* a-InGaZnO4 obtained at a quenching rate of 3 K ps⁻¹, Zn atom (with a share of the trapped electrons; neighbours O at 1.97, 1.98 and 1.99 Å; nearest metal In at 2.58 Å; 1.99 Å from the defect) at an O vacancy (charge 0; the missing O was bonded to 1 In, 1 Ga and 1 Zn; nearest metals In at 1.7 Å, Zn at 2.0 Å, Ga at 2.1 Å, Zn at 2.8 Å and Ga at 3.1 Å): HSE06 ΔSCF on r²SCAN geometries (remark: not checked against measurements; a learned potential made the glass; it may ionize in a larger cell) core-level Zn 2p binding-energy shift (relative to its element's mean in the defect-free film) -0.41 eV